Simulation summary

Crystal; Symmetry; Method; Result
Pt7Rh4Mo; P-1, #2; DFT-r2SCAN; "average volume of molybdenum atoms by Bader partitioning 12.0 Å3; average volume of rhodium atoms by Bader partitioning 13.7 Å3; average volume of platinum atoms by Bader partitioning 15.7 Å3"
Ca2Mg3Ga4; Cmce; DFT-r2SCAN; "average volume of calcium atoms by Bader partitioning 15.5 Å3; average volume of magnesium atoms by Bader partitioning 8.4 Å3; average volume of gallium atoms by Bader partitioning 35.3 Å3"